First-principles data

CaVSnO5 [C2/c] was studied in r2SCAN, where its net magnetization equals 0.12 μ_B/atom.